Calculated properties

1. the reaction C2H4* → 2 CH2* on Ru/Si-terminated CsCl-type RuSi(110): harmonic transition-state theory on rev-vdW-DF2 (remark: this method missed its lab check on barriers) log10 of the forward rate constant in s⁻¹ at 200 °C -7.9, log10 of the forward rate constant in s⁻¹ at 300 °C -4.3, log10 of the forward rate constant in s⁻¹ at 400 °C -1.7, log10(k_rev/s⁻¹) at 300 °C, per site at unit coverages 5.1, log10 of the reactive sticking probability at 300 °C -12.6